Computed values

| Compound | Symmetry | Method | Volume [Å³ per atom] |
|---|---|---|---|
| Mg₂HfO₄ | C2/m, #12 | r2SCAN meta-GGA | 12.6 |